Si(100)-(2×1), with one OH and one H on each dimer, and every OH on the same side of the row, then modified (OH replaced by Cl: 1.7 per nm²), recoil ejection of Cl from the surface, kick along the outward normal to the Cl atom, which has 1 Cl-Si bond to the surface and lies 0.10 Å below the highest atom, 1.18 nm² cell at 0 K, one trajectory after a recoil of 5.115 eV; r2SCAN molecular dynamics; rise of the Cl (at 10.3 fs): 0.52 Å; rise of the Cl (at 22.3 fs): 1.06 Å; rise of the Cl (at 34.3 fs): 1.50 Å; rise of the Cl (at 50.8 fs): 2.01 Å; rise of the Cl (at 70.3 fs): 2.51 Å